DFT results

compound & symmetry & case & theory & calculated bandgap energy [eV] \\
\hline
AsNaTe$_{2}$ & P4/mbm & P = 1.5 GPa & PBEsol & 0.00 \\